Within DFT-PBE, Sc4In3N7 (R-3m) (R-3m ordered phase, 43% dissimilar pairs) is found to have a relative energy taking the R-3m atomic ordering with 29% unlike-species pairs as zero of 10.08 meV/atom.